crystal; symmetry; system; functional; shear modulus G [GPa]; E-modulus [GPa]
WTi₂B₆; P6/mmm; -; DFT (r2SCAN); 245.6; 575
Cr₃Nb₃BP₂; P-62m; -; DFT (r2SCAN); 147; 369
MoCrB4; R-3m; no spin; DFT (r2SCAN); 239; 565
silver orthothiophosphate; Pmn2₁; -; r²SCAN+rVV10; 14; 40
Rb2NaBiF6; Fm-3m; -; r²SCAN+rVV10; 21; 54
CaSnO₄H₂; Fdd2; -; r²SCAN+rVV10; 64; 164
LaKCs₂F₆; Fm-3m; -; DFT (r2SCAN); 14; 37
Na3La3SnGe2; P-62m; -; DFT (r2SCAN); 30; 73
Zn₃Ir₂Ba; P6/mmm; -; DFT (r2SCAN); 41; 108
CdSrGe; P6₃/mmc; -; DFT (r2SCAN); 33.8; 81
potassium hexafluoroosmate(V); R-3; -; r²SCAN+rVV10; 15; 38
LaMnO3; Pm-3m; -; DFT (r2SCAN); 96; 248
TlPdY; P-62m; -; DFT (r2SCAN); 31.2; 84
Ru₂CaB₂; Fddd; -; DFT (r2SCAN); 32; 91
HfTa3O6; R-3; -; DFT (r2SCAN); 73; 189
A15 OsMo₃; Pm-3n; -; DFT (r2SCAN); 128; 337
dirubidium trisulfide; Cmc2₁; -; r²SCAN+rVV10; 10; 25
AlCa₃N₃; C2/m; -; DFT (r2SCAN); 55; 141
CuNi₃As₂Se₂; P-3m1; -; DFT (r2SCAN); 31; 85
LaBC₅; Amm2; -; DFT (r2SCAN); 117; 287
AuPt₂CaSi; P4/nmm; -; DFT (r2SCAN); 59; 155
rutile iron dioxide; -; -; r²SCAN+U; 68; 177
OsZrP; P-62m; spin-restricted; DFT-PBE; 77; 208
FeSi-type OsSi; P213; -; DFT-PBE; 80; 213
VTiC₂; R-3m; -; DFT (r2SCAN); 217; 522
potassium tetrafluorogallate; Cmc2₁; -; DFT (r2SCAN); 20; 53
ordered Cs₀.₅Rb₀.₅F; Fd-3m; -; DFT (r2SCAN); 12; 32
protactinium diphosphide; C2/m; -; DFT (r2SCAN); 34; 93
TiBe2; Fd-3m; -; DFT (r2SCAN); 119.3; 273
Cu₂ScSi₂; I4/mmm; -; DFT (r2SCAN); 75; 189
V₅Ba₂O₉; P4/mmm; -; DFT-PBE; 118.4; 292
InAgAu₂; Pmmn; -; DFT (r2SCAN); 19; 53